Simulation summary

formula & system & method & remark & result \\
\hline
HF-aided aqueous reaction of water with the SiO$_{2}$ model cluster SiF$_{3}$-OSi(OH)$_{3}$ that breaks the Si–O bond & 3 extra explicit H2O, [etchant] = 1 M, associative pathway & r²SCAN-D4/SMD//B3LYP-D4 & this method missed its lab check & relative Gibbs energy of the post-reaction complex (25 °C, separated reactants as zero) 18.6 kJ mol⁻¹ \\
acid hydrolysis of the Si–O bond in Si(OH)$_{3}$-OSn(OH)$_{3}$ (tin silicate cluster model) with H$_{3}$O⁺ in aqueous solution & 3 extra explicit H2O, [etchant] = 1 M, associative pathway & ωB97M-V/C-PCM//B3LYP-D4 & this method missed its lab check; the change with temperature is unreliable; the metal has fewer neighbors than in many solids, so may react far more easily than its film; the metal may hold too few waters; forms with a further bridge, which can be much lower, were left out & decadic logarithm of the Eyring–Polanyi rate per bond in s⁻¹ at 80 °C with etchant at 1 mol dm⁻³ 2.1; decadic logarithm of the Eyring–Polanyi rate per bond in s⁻¹ at 160 °C with etchant at 1 mol dm⁻³ 3.8 \\
tetragonal (P42/nmc) HfO2 with Al on 12.5% of the cation sites and compensating vacancies on 3.12% of the O sites, with the dopants filling adjacent cation planes in turn, normal to the polar phase's a axis & Hf$_{28}$Al$_{4}$O$_{62}$ supercell, zero stress & DFT-r2SCAN & not checked against measurements; the tetragonal cell is distorted, and is tetragonal only on average & smallest pseudocubic lattice constant 5.022 Å; intermediate pseudo-cubic cell parameter 5.066 Å; longest pseudocubic lattice parameter 5.153 Å \\
wurtzite Al$_{0.67}$Sc$_{0.33}$N(0001) film sandwiched between two Al(111) electrodes under short-circuit boundary conditions & thickness 8 cation planes, cation-ordered alloy (zigzag chains of the less abundant cation), fcc-Al strained in plane to the ferroelectric, atomically sharp interfaces, monodomain & r²SCAN+rVV10 & not checked against measurements; an electrode reconstructed & P$_{z}$(mid-film structure) − P$_{z}$(layered hexagonal) at zero field 107.5 μC/cm²; electric displacement field at the center of the film 108.0 μC/cm²; out-of-plane strain ε$_{33}$ at the film's midplane (reference: bulk at the same in-plane lattice) 0.2 % \\